Simulation summary

## Cu6Si8CO22F4 (P-1, #2)
r²SCAN+U+rVV10 results
density ρ: 3.34 g/cc
formation energy ΔEcp relative to the most competing phases: 24 meV per atom